Calculated properties

| compound | space group | system | theory | result |
|---|---|---|---|---|
| La₆IrO₁₂ | R-3, no. 148 | at 300 K | r2SCAN | a-axis lattice thermal conductivity 3.7 W/m·K; phonon thermal conductivity along b 3.7 W/m·K; LTC along the c-axis 4.7 W/m·K |
| GaCrF₆ | R-3, no. 148 | at 300 K | r2SCAN+U | lattice heat conductivity 13 W/m·K; isotopically pure lattice thermal conductivity 13 W/m·K; lattice thermal conductivity at a grain size of 100 nm 9.2 W/m·K; lattice thermal diffusivity 4.7 mm²/s; constant-volume volumetric heat capacity ρc_v 2.86 MJ/(m³ K); heat-capacity-weighted mean anharmonic linewidth relative to frequency (%) 1.6 |
| CoAuO₂ | R-3m, no. 166 | at 300 K | r2SCAN+U | lattice heat conductivity 73 W/m·K; isotopically pure lattice thermal conductivity 73 W/m·K; lattice thermal conductivity at a grain size of 100 nm 37 W/m·K; lattice thermal diffusivity 26 mm²/s; constant-volume volumetric heat capacity ρc_v 2.77 MJ/(m³ K); heat-capacity-weighted mean anharmonic linewidth relative to frequency (%) 0.45 |
| Sm₂ReO₅ | P4/n, no. 85 | at 300 K | r2SCAN | lattice heat conductivity 4.0 W/m·K; isotopically pure lattice thermal conductivity 4.1 W/m·K; lattice thermal conductivity at a grain size of 100 nm 2.7 W/m·K; lattice thermal diffusivity 1.6 mm²/s; constant-volume volumetric heat capacity ρc_v 2.46 MJ/(m³ K); heat-capacity-weighted mean anharmonic linewidth relative to frequency (%) 2.2 |
| KScO₂ | R-3m, no. 166 | at 300 K | r2SCAN | a-axis lattice thermal conductivity 11 W/m·K; phonon thermal conductivity along b 11 W/m·K; LTC along the c-axis 7.2 W/m·K |
| Gd₃CuSnS₇ | P6₃, no. 173 | at 300 K | r2SCAN | a-axis lattice thermal conductivity 1.0 W/m·K; phonon thermal conductivity along b 1.0 W/m·K; LTC along the c-axis 1.4 W/m·K |
| ordered Ba₀.₂₅Sr₀.₇₅S | Cmmm, no. 65 | at 300 K | r2SCAN+rVV10 | lattice heat conductivity 6.9 W/m·K; isotopically pure lattice thermal conductivity 6.9 W/m·K; lattice thermal conductivity at a grain size of 100 nm 3.7 W/m·K; lattice thermal diffusivity 5.0 mm²/s; constant-volume volumetric heat capacity ρc_v 1.38 MJ/(m³ K); heat-capacity-weighted mean anharmonic linewidth relative to frequency (%) 1.3 |
| NaCa₂Al₂(PO₄)₂(OH)F₄·2H₂O | P2₁/m, no. 11 | at 600 K | r2SCAN | a-axis lattice thermal conductivity 1.9 W/m·K; phonon thermal conductivity along b 1.8 W/m·K; LTC along the c-axis 1.5 W/m·K |
| Pr2ZrS5 | Pnma | at 600 K | r2SCAN | a-axis lattice thermal conductivity 1.2 W/m·K; phonon thermal conductivity along b 1.8 W/m·K; LTC along the c-axis 1.5 W/m·K |
| Cd2OS | I-42d | at 300 K | r2SCAN | lattice heat conductivity 5.2 W/m·K; isotopically pure lattice thermal conductivity 5.3 W/m·K; lattice thermal conductivity at a grain size of 100 nm 3.4 W/m·K; lattice thermal diffusivity 2.9 mm²/s; constant-volume volumetric heat capacity ρc_v 1.82 MJ/(m³ K); heat-capacity-weighted mean anharmonic linewidth relative to frequency (%) 1.3 |
| Cu2MgSiSe3S | Cm | at 300 K | r2SCAN | a-axis lattice thermal conductivity 4.9 W/m·K; phonon thermal conductivity along b 4.5 W/m·K; LTC along the c-axis 4.7 W/m·K |
| Y₂FeAlO₆ | P2₁/c, no. 14 | at 300 K | r2SCAN+U | a-axis lattice thermal conductivity 7.6 W/m·K; phonon thermal conductivity along b 6.9 W/m·K; LTC along the c-axis 7.9 W/m·K |
| CsAgPSe₃ | P2₁/c, no. 14 | at 300 K | r2SCAN+rVV10 | a-axis lattice thermal conductivity 0.50 W/m·K; phonon thermal conductivity along b 0.35 W/m·K; LTC along the c-axis 0.39 W/m·K |
| Cu₂MgSiSeS₃ | Cm, no. 8 | at 300 K | r2SCAN | lattice heat conductivity 5.3 W/m·K; isotopically pure lattice thermal conductivity 5.4 W/m·K; lattice thermal conductivity at a grain size of 100 nm 2.5 W/m·K; lattice thermal diffusivity 2.8 mm²/s; constant-volume volumetric heat capacity ρc_v 1.89 MJ/(m³ K); heat-capacity-weighted mean anharmonic linewidth relative to frequency (%) 2.7 |
| wolframite InTaO4 | P2/c | at 600 K | r2SCAN | a-axis lattice thermal conductivity 6.1 W/m·K; phonon thermal conductivity along b 4.6 W/m·K; LTC along the c-axis 7.5 W/m·K |
| Ba(AsF6)F | P-1 | at 300 K | r2SCAN | lattice heat conductivity 0.81 W/m·K; isotopically pure lattice thermal conductivity 0.81 W/m·K; lattice thermal conductivity at a grain size of 100 nm 0.78 W/m·K; lattice thermal diffusivity 0.34 mm²/s; constant-volume volumetric heat capacity ρc_v 2.37 MJ/(m³ K); heat-capacity-weighted mean anharmonic linewidth relative to frequency (%) 6.2 |